First-principles data

With r2SCAN+D4, we obtain for CuHFCl (R3m, rhombohedral) (under biaxial strain of +2% in the (0001) plane) a theoretical minimum direct band gap of 1.390 eV.
Calculations on Ga2S3 (gallium sesquisulfide) (R-3c, rhombohedral) with PBE yield a theoretical minimum direct band gap of 0.486 eV. When Ga2S3 (α, monoclinic, Cc) is measured, the optical gap is 3.44 eV.